* BaY6Si3B6O24F2 (space group P3m1): r²SCAN largest thickness-shear coupling k² 2.2 %, maximum clamped-film piezoelectric constant e31,f 0.26 C/m², largest energy harvesting figure of merit e31,f²/ε 0.78 GPa
* AlGaP₂ (space group P4̄m2): r²SCAN largest thickness-shear coupling k² 0.1 %, maximum clamped-film piezoelectric constant e31,f 0.07 C/m², largest energy harvesting figure of merit e31,f²/ε 0.1 GPa
* InZnAsSe (space group R3m): r2SCAN+rVV10 and r2SCAN largest thickness-shear coupling k² 0.1 %, maximum clamped-film piezoelectric constant e31,f 0.07 C/m², largest energy harvesting figure of merit e31,f²/ε 0 GPa
* BiMg₂BaSb (space group P3m1): r2SCAN+rVV10 and r2SCAN largest thickness-shear coupling k² 0.0 %, maximum clamped-film piezoelectric constant e31,f 0.01 C/m², largest energy harvesting figure of merit e31,f²/ε 0 GPa
* Fe₃(SO₄)₂(OH)₅·2H₂O (space group P1): r2SCAN+U+rVV10 and HSE06 largest thickness-shear coupling k² 6.7 %, maximum clamped-film piezoelectric constant e31,f 0.49 C/m², largest energy harvesting figure of merit e31,f²/ε 3.1 GPa
* CdMg₃O₄ (space group Pmn2₁): r²SCAN largest thickness-shear coupling k² 26.1 %, maximum clamped-film piezoelectric constant e31,f 1.55 C/m², largest energy harvesting figure of merit e31,f²/ε 29.6 GPa
* AuLa₃SiSe₇ (space group P6₃): r2SCAN+rVV10 and r2SCAN largest thickness-shear coupling k² 2.7 %, maximum clamped-film piezoelectric constant e31,f 0.53 C/m², largest energy harvesting figure of merit e31,f²/ε 2.1 GPa
* MgZnS2 (space group Pmc21): r²SCAN largest thickness-shear coupling k² 3.3 %, maximum clamped-film piezoelectric constant e31,f 0.37 C/m², largest energy harvesting figure of merit e31,f²/ε 2.0 GPa